Calculated properties

Holes in Mg14CdZnO16 [Pmmm] was studied in r2SCAN + SOC, where its thermopower at room temperature for a doping level of 1e+18 cm⁻³ equals 529 uV/K, its thermopower at room temperature for a doping level of 1e+19 cm⁻³ equals 330 uV/K, its thermopower at room temperature for a doping level of 1e+20 cm⁻³ equals 135 uV/K and its thermopower at room temperature for a doping level of 1e+21 cm⁻³ equals 16 uV/K.

Within r2SCAN + SOC, n-type carriers in BeZnS2 [No. 31] is found to have a thermopower at room temperature for a doping level of 1e+18 cm⁻³ of -394 uV/K, a thermopower at room temperature for a doping level of 1e+19 cm⁻³ of -205 uV/K, a thermopower at room temperature for a doping level of 1e+20 cm⁻³ of -86 uV/K and a thermopower at room temperature for a doping level of 1e+21 cm⁻³ of -29 uV/K.